Formula & Symmetry & Theory & Average volume per atom [Å3/atom] \\
\hline
TiNi4Ga & C2/m & PET-OMat-S (machine-learned potential) & 12.0 \\